First-principles data

revTPSS gives Ir2ZnB2 in I4/mmm a net spin moment of 0.00 μB per atom.